## GaAs, complex formed by a Ga vacancy and a H interstitial defect, charge 0, spin 1, about Cs symmetry, nucleus: As with 4 Ga at 2.45 to 2.47 Å, 4.06 Å from the atom with the most spin, mean of 2 alike
PBEsol on HSE06 geometries results
remark: the ground state is unsure; not a gapped ground state in this method; the isotropic part lacks core polarization; in a test radical the isotropic part was over 25% off the all-electron value
isotropic ⁷⁵As hyperfine coupling a: 7.07 MHz
axial ⁷⁵As hyperfine coupling b (A∥ = a + 2b): 8.19 MHz